Computed values

Crystal  System  Theory  Mean distance from N to 2 O neighbours (for the defect's N) [Å]
ferroelectric orthorhombic HfO2  nearest-neighbor La_Hf–N_O pair, net charge +2, oxygen site of coordination number 3, defect symmetry C1  RPBE at r2SCAN's lattice  1.472